At the PBEsol on HSE06 geometries level, a Si dangling bond (backed by three Si, a model of the Pb1 centre) with added NH2 (charge 0; 0.6 Å into the amorphous SiO2 from the interface; nearest its centre are N at 0.3 Å, H at 1.1 Å and H at 1.1 Å) in a stack of SiO₂/Si(001) interface (remark: atoms' shifts narrowly missed their lab check; one small model of the interface) shows an initial-state Si 2p core-electron binding energy shift (ΔCEBE) induced by the defect on one atom lying 3.3 Å from its centre, the lower in value of 2 classes at that radius of -0.14 eV, an initial-state Si 2p core-level shift (CLS) in binding energy due to the defect for a single atom at 3.3 Å from its centre (higher in value of 2 inequivalent sites there) of -0.08 eV, a defect-induced initial-state Si 2p binding-energy shift averaged over 2 atoms 3.5 Å from the defect center of 0.07 eV, an initial-state Si 2p BE with the defect minus that without it, for one atom 3.6 Å from the defect center of 0.08 eV, an initial-state O 1s BE with the defect minus that without it, for one atom 3.6 Å from the defect center of -0.02 eV and an initial-state O 1s BE with the defect minus that without it, for one atom 3.7 Å from the defect center of 0.10 eV.